[VOCl(OH)2(H2O)]- in aqueous media, trigonal bipyramidal, doublet by B3LYP-D4/C-PCM with 12 explicit outer waters -> mean distance from vanadium to the coordinated chlorine atoms 2.412 Å, mean V–O(oxido) bond length 1.624 Å, average V–O distance to the hydroxo ligands 1.899 Å, average V–OH₂ bond length 2.059 Å, number of H-bonds donated by the solute to the outer waters 3, number of H-bonds accepted from outer-shell waters 7
uncharged aqueous species [VO2Cl(H2O)3], geometry: octahedral, multiplicity: 1 by B3LYP-D4/C-PCM with 12 explicit outer waters -> mean distance from vanadium to the coordinated chlorine atoms 2.392 Å, mean V–O(oxido) bond length 1.617 Å, average V–OH₂ bond length 2.177 Å, number of H-bonds donated by the solute to the outer waters 5, number of H-bonds accepted from outer-shell waters 4